bare Pt(111), C atom (in CH3; bonded to 3 H, and to Pt of the surface) of the adsorbed product of the step OMe* → O* + CH3* (earlier: OMe is adsorbed alone), coverage 0.94 per nm² by r2SCAN on r2SCAN+rVV10 geometries (remark: the program warned about the relaxation's electronic state; the product may have lower forms) -> C Bader charge (ground state) -0.15 e, net Bader charge of the core-ionized carbon atom, core-hole charge included -1.04 e, Bader electron gain ΔN of the adsorbate in response to core ionization (overestimates the transferred charge) 0.77
monoclinic indium gallium zinc oxide (InGaZnO₄) (P2/m, no. 10), defect pair of a lithium substitutional on zinc and a fluorine interstitial, Ga and Zn ordered in rows, charge -1, spin 1/2, about C1 symmetry, nucleus: O with 1 Ga at 1.86 Å and 2 Zn at 1.98 to 2.03 Å, 2.31 Å from the atom with the most spin by PBEsol on HSE06 geometries -> isotropic ¹⁷O HFCC -41.7 MHz, anisotropic part b of the ¹⁷O hyperfine interaction (A∥ = a_iso + 2b) -38.4 MHz, ¹⁷O CQ 3.73 MHz, atomic spin population (Voronoi partitioning) 0.239 electrons
gaseous InHEt, name: ethylhydridoindium by binary-encounter-Bethe (BEB) theory on Hartree-Fock orbitals with an ωB97M-V threshold (remark: this method missed its lab check) -> total electron ionization (EI) cross-section maximum 10.6 Å²
a 6-layer stack of WS2 in AbA BcB CaC AbA CaC BcB stacking, sites lettered from the bottom, anions in capitals by rev-vdW-DF2 with spin-orbit coupling (remark: not checked against measurements) -> layer-projected weight of the valence band maximum (VBM) on layer 6 from the bottom 3 %, CBM at 0.53 of Γ→K vs. vacuum (top surface) -4.366 eV, layer 1 character of the conduction-band minimum (bottom layer = 1) 29 %, layer 2 character of the conduction-band minimum (bottom layer = 1) 35 %, layer 3 character of the conduction-band minimum (bottom layer = 1) 20 %, layer 4 character of the conduction-band minimum (bottom layer = 1) 8 %
BN (F-43m), Pt on B's site by r2SCAN with HSE06 band edges (remark: not converged with the cell's size; spin-orbit coupling matters here, and is left out; less sure for a partly filled d or f shell; a charge may not be stable; an unsure finite-size correction; the host's gap may be too narrow) -> (-2/-3) charge transition level above the VBM 5.70 eV, (-2/-3) charge transition level below the CBM 0.09 eV
F-43m GaSb containing 5.5×10²⁰ cm⁻³ of Ge_Sb defects (3.12% of Sb sites), periodic doping, neutral charge state, lattice vectors held at pristine r2SCAN+rVV10 values, SOC off by r2SCAN (remark: not checked against measurements) -> Fermi level depth below the valence band maximum (undoped host, rigid-band approximation, same hole concentration) 0.254 eV, Fermi-level DOS of the undoped crystal in the rigid-band approximation (RBA) at the same hole density p 3.4e+21 per eV per cm³
a bilayer of WSSe (S-W-Se from the bottom) on WSSe (Se-W-S from the bottom) midway between AbA BcB and AbA CaC stacking, under a vertical pressure of 4 GPa, sites lettered from the bottom, anions in capitals by LDA (remark: not checked against measurements) -> relative stacking enthalpy (AbA BcB set to zero) 45.60 meV per unit cell, vertical separation between the closest atomic planes of neighboring layers 2.706 Å
amorphous InGaZnO_x (In/Ga/Zn molar ratio 5/1/6), Zn atom (bonded to 5 O; 2.94 Å from the defect) at an O vacancy (charge 0; the missing O was bonded to 4 Zn; nearest metals Zn at 1.5 Å, Zn at 1.6 Å, Zn at 1.7 Å, Zn at 2.9 Å and Zn at 3.2 Å) by r2SCAN (remark: such values missed their lab check; a learned potential made the glass; the sign means little, as η is near 1) -> ⁶⁷Zn quadrupole coupling constant (C_Q) -24.1 MHz, quadrupolar asymmetry parameter ηQ 0.97
4H-SiC (P63mc), vanadium (V, which isn't a vacancy) on Si's site next to a vacancy of C, on the hexagonal site of C and the hexagonal site of Si, net spin 2 μB at charge +1 and 1 μB at charge 0 by DD-r2SCAN (remark: the spin is unsure) -> ΔQ (+1/0) 1.43 amu^½ Å, maximum atomic displacement between charge states +1 and 0 0.11 Å
6-layer MoS₂ in the AbA/BcB/AbA/BcB/CaC/BcB stacking order, stacking sequence read from the bottom up, capital letters denote anions by optB86b-vdW (remark: not checked against measurements) -> vdW gap d_vdW between layers 1 and 2 from the bottom (atomic plane to atomic plane) 3.037 Å, vdW gap d_vdW between layers 2 and 3 from the bottom (atomic plane to atomic plane) 3.036 Å, vdW gap d_vdW between layers 3 and 4 from the bottom (atomic plane to atomic plane) 3.036 Å, vdW gap d_vdW between layers 4 and 5 from the bottom (atomic plane to atomic plane) 3.035 Å, vdW gap d_vdW between layers 5 and 6 from the bottom (atomic plane to atomic plane) 3.037 Å
amorphous SiO₂ slab bearing 4.1 OH per square nanometer of surface, band of the Si-O stretch of O bonded to Hf and Si (one mode per cell) at the reacting site after the step O-H* + Hf(NEtMe)4 → O-Hf(NEtMe)3* + HNEtMe, cell covering 1.5 square nanometres by r2SCAN+rVV10 (remark: one small patch, and a learned potential made the glass; the product may have lower forms) -> proportion of the band due to the named motion 45 %
gaseous MoCl(NCMe)2, name: bis(acetonitrile)chloromolybdenum by binary-encounter-Bethe (BEB) theory on Hartree-Fock orbitals with an ωB97M-V threshold (remark: not checked against measurements) -> total EI cross section (8 eV) 0.0272 Å², total EI cross section (10 eV) 0.237 Å², total EI cross section (12 eV) 0.836 Å², total EI cross section (15 eV) 2.56 Å², total EI cross section (20 eV) 6.57 Å², total EI cross section (30 eV) 12.7 Å²